Simulation summary

At the r²SCAN on r²SCAN+rVV10 geometries level, a surface Ge atom (bonded to Cl and 3 Ge; 2.2 Å below the surface's top heavy atom; one of 9 alike) of Ge(111), with one Cl on each top Ge atom shows a ground-state partial charge on Ge from Bader analysis of 0.51 e and a final-state Bader charge of Ge, including the core-hole charge of 0.24 e.